{"compound": "Cu2In", "space_group": "Cmcm", "system": "(001) surface, 10.7 Å film", "method": "r2SCAN+D4", "N(E) within ~0.2 eV of EF [states/eV per atom]": 0.316}
{"compound": "HfZr3N2", "space_group": "Cmmm", "system": "Mo substituting for Hf, 1 in 4", "method": "optB88-vdW", "N(E) within ~0.4 eV of EF [states/eV per atom]": 0.495}
{"compound": "Pd13Si2", "space_group": "P-1, #2", "system": "(010) face, 12.0 Å thick film", "method": "DFT-HSE06", "vacuum work function [eV]": 4.73}
{"compound": "TiPd", "space_group": "P4/mmm", "system": "(110) surface, 15.8 Å film", "method": "DFT-r2SCAN", "N(E) within ~0.2 eV of EF [states/eV per atom]": 1.316}
{"compound": "BiP", "space_group": "P2/m, #10", "system": "v_P× center, 32-atom supercell, Bi-rich conditions", "method": "r2SCAN+SOC", "remark": "doubtful: it includes the strain energy of another functional's geometry", "defect formation enthalpy ΔHf [eV]": 1.32}
{"compound": "TiCuAl2", "space_group": "Cm, #8", "system": "Hf_Ti center, on 1 of 9 sublattice sites", "method": "DFT-HSE06", "N(E) within ~0.4 eV of EF [states/eV per atom]": 0.489}
{"compound": "TaIrSi", "space_group": "Pnma", "system": "Bi substituting for Ir, 1 in 8", "method": "vdW-DF3-opt1", "remark": "doubtful: it includes the strain energy of another functional's geometry", "energy of substitution [eV]": 6.66}
{"compound": "Cs3NaLa2Ru2O12", "space_group": "P-4m2", "method": "DFT-r2SCAN", "N(E) within ~0.4 eV of EF [states/eV per atom]": 0.539, "excess enthalpy over a mechanical mixture of Fm-3m Cs2LaRuO6 and Fm-3m Na2LaRuO6 [meV per atom]": 1.750}
{"compound": "cubic Y2O3", "space_group": "Ia-3", "system": "As substituting for O, 1 in 24", "method": "GW (G₀W₀@HSE06)", "calculated largest energy gap near the Fermi level [eV]": 2.580, "calculated energy gap between occupied and unoccupied states [eV]": 2.580, "expt.": "undoped Y2O3 (Ia-3): band gap 5.6 eV (approximate value)"}
{"compound": "Sc2RuZn4", "space_group": "P4/nmm, #129", "system": "Ga_Zn center, on 1 of 16 sublattice sites", "method": "SevenNet-0 (machine-learned potential)", "energy of substitution [eV]": -0.42}
{"compound": "CrRu2Co", "space_group": "P4/mmm, #123", "system": "Ru_Cr× center, 32-site supercell", "method": "r2SCAN+rVV10", "remark": "doubtful", "N(E) within ~0.4 eV of EF [states/eV per atom]": 0.955, "spin polarisation of the electronic states near the Fermi level [%]": -22.98, "total magnetization of the cell [Bohr magnetons]": 1.939, "maximum atom-resolved spin moment [Bohr magnetons]": 2.646}
{"compound": "Ru2Co3Ni5Ag6", "space_group": "P1", "method": "PET-OMat-S (machine-learned potential)", "formation energy from the elements [eV per atom]": 0.31}
{"compound": "Zr5Ru", "space_group": "C2/m, #12", "system": "(100) face, 10.2 Å thick film", "method": "DFT-HSE06", "calculated bandgap energy [eV]": 0.00}
{"compound": "Zr4CuP", "space_group": "P4/mcc", "system": "S substituting for P, 1 in 4", "method": "DFT-PBEsol", "energy of substitution [eV]": -0.07}
{"compound": "TaV5C4", "system": "(100) film, about 12 Å thick (on the ordered crystal's own axes), with Nb for the outermost V", "method": "DFT-PBEsol", "avg. NN distance rNN [Å]": 2.049, "thickness between the outermost atoms [Å]": 10.79, "nearest-neighbor distance between a substituted site and the rest of the film [Å]": 2.094}
{"compound": "FeCo4Ni8", "space_group": "C2/m", "method": "PBEsol+DMFT", "maximum PM-phase persistent d-shell moment [Bohr magnetons]": 2.306, "largest instantaneous d-shell magnetic moment [Bohr magnetons]": 2.623}